First-principles data

We ran r2SCAN on La2Mn2Si2C (C2/m) and found that its absolute value of the nuclear quadrupole coupling constant of manganese is 19.0 MHz, its highest Mn NQR frequency is 5.12 MHz, its silicon electric field gradient (V_zz) is 3.92 ×10²¹ V/m², its silicon electric field gradient (EFG) asymmetry parameter is 0.20, its carbon electric field gradient (V_zz) is -2.95 ×10²¹ V/m² and its carbon electric field gradient (EFG) asymmetry parameter is 0.04.